DFT results

## additional tungsten atom in the amorphous Al3O3N matrix, charge +2 e, most stable site in each amorphous cell, cell-averaged
r2SCAN results
remark: this method missed its lab check; a learned potential made the glass
first-neighbour distance of the W atom: 1.91 Å

## additional tungsten atom in the amorphous GeS2 matrix, charge +1 e, most stable site in each amorphous cell, cell-averaged
r2SCAN results
remark: this method missed its lab check; a learned potential made the glass; charge or spin leaves the guest in some cells; the guest binds to a flaw of the glass in some cells; an electronic state is unsure
first-neighbour distance of the W atom: 2.15 Å